Calculated properties

Formula, Space group, Functional, Formation enthalpy [eV/atom]
LiY3S3Te2, P-62m, PBEsol, -1.30
Hf2ZrCN2, P-3m1, PET-OMat-S (machine-learned potential), -1.58